DFT results

Task: estimate the GW (G0W0@r2SCAN) result for VSe (P63/mmc).
Answer: theoretical minimum direct energy gap 1.84 eV, theoretical fundamental gap including spin–orbit effects 1.78 eV, quasiparticle renormalization factor Z at the VBM 0.69 and Z factor at the conduction band edge 0.68

Task: estimate the r2SCAN+U+rVV10 result for TlSrMnI5 (C2/c).
Answer: mean Bader basin volume V_Bader of Tl 36.6 Å3, mean Bader basin volume V_Bader of Sr 20.5 Å3, mean Bader basin volume V_Bader of Mn 16.6 Å3 and mean Bader basin volume V_Bader of I 55.2 Å3

Task: estimate the r2SCAN meta-GGA result for SrPdAu₁₁ (C2/m).
Answer: plasma frequency ω_p 5.00 eV, rms Fermi velocity ⟨v_F²⟩^(1/2) 8.44 ×10⁵ m/s, λ × ρ_0 17.6 ×10⁻¹⁶ Ω m², minimum plasma frequency 4.11 eV, maximum plasma energy ħω_p 5.41 eV and ρ_0λ along the best axis 15.5 ×10⁻¹⁶ Ω m²

Task: estimate the r2SCAN meta-GGA result for Nd₂Co₂Al (Immm).
Answer: shear modulus G 24.3 GPa, elastic modulus 65.7 GPa, ν 0.35, density 7.01 g/cm3, K 72.0 GPa and universal elastic anisotropy index 0.37

Task: estimate the r2SCAN meta-GGA result for Ti₃Mo₃B₄ (Amm2).
Answer: shear modulus G 194 GPa, elastic modulus 463 GPa, ν 0.20, density 6.98 g/cm3, K 254 GPa and universal elastic anisotropy index 0.04

Task: estimate the r2SCAN meta-GGA result for DyNiIn (P6̄2m) (remark: metallic, and in good metals electrons carry most of the heat).
Answer: bulk modulus divided by modulus of rigidity 3.28, longitudinal wave velocity 3.77 km/s, transverse acoustic velocity 1.75 km/s, average elastic wave velocity v_m 1.98 km/s, Debye temperature θ_D 217 K and minimal lattice thermal conductivity (k_min) 0.55 W/m-K

Task: estimate the r2SCAN meta-GGA result for LuOsH₅ (Cmcm).
Answer: hole effective mass along the c axis 0.46 m_e, m_h* (∥ a) 8.0 m_e and hole effective mass along b 42 m_e

Q: What does r2SCAN+rVV10 give for NaBaInS₃ (Cmcm)?
A: The valence-band separation E_v1 − E_v2 is 0.00 eV.

Task: estimate the r2SCAN meta-GGA result for TaRuRhPt (Pmmm).
Answer: Ta-5d N(E_F) per eV per Ta atom 0.16, Ru-4d N(E_F) per eV per Ru atom 0.67, Rh-4d N(E_F) per eV per Rh atom 0.47 and Pt-5d N(E_F) per eV per Pt atom 0.26

Q: What does r2SCAN meta-GGA give for Gd₃Ni₂ (C2/m)?
A: The fractional change in magnetic moment per fractional change in volume is 0.27 and the K is 55.1 GPa.

Q: What does r2SCAN meta-GGA give for Pd₃Ga₂S₂ (R3̄m)?
A: The CIE 1976 lightness is 71, the a* value is 2, the CIELAB b* is 4 and the chroma in the CIE L*a*b* colour space is 5.

Task: estimate the r2SCAN meta-GGA result for CsRb2KSb2O5 (Cm).
Answer: formation enthalpy -1.6 eV atom⁻¹

Q: What does r2SCAN meta-GGA give for Ca₃PbS₄ (Pmmm)?
A: The mean Bader charge on calcium atoms is 1.53 e, the mean Bader charge on lead atoms is 1.05 e and the mean Bader charge on sulfur atoms is -1.41 e.

Task: estimate the r2SCAN shifted to the HSE06 gap result for Rb₂BaIrO₅ (Immm).
Answer: static refractive index n(0) 2.29, ε_∞ 5.25, refractive index at 589 nm 2.82, long-wavelength refractive-index anisotropy 0.250, Δn at 589 nm 0.937 and direct-transition absorption onset at α = 1 × 10⁴ cm⁻¹ 2.10 eV

Task: estimate the r2SCAN+U result for K₄Mg₃VF₁₂ (Im3̄m).
Answer: C11 156 GPa, C12 39.0 GPa and C44 41.1 GPa

Task: estimate the r2SCAN meta-GGA result for Sr4CuTi3O12 (Im-3m).
Answer: Sr-4d N(E_F) per eV per Sr atom 0.015, Cu-3d N(E_F) per eV per Cu atom 0.30, Ti-3d N(E_F) per eV per Ti atom 0.016 and O-2p N(E_F) per eV per O atom 0.44